Computed values

zinc-blende Ge₀.₅Si₀.₅, V_Ge, ordered cell, defect charge +2 / HSE06 (partly with r2SCAN force constants) + T-matrix (remark: not checked against measurements; from a small supercell, whose images affect the defect strongly; the real, disordered material conducts heat much less well; a lower structure may have been missed; this charge state may not be the stable one; rough, as an atom is too loosely held to be harmonic) / lowest phonon scattering resonance frequency (sharp or broad) from phase-shift analysis 1.4 THz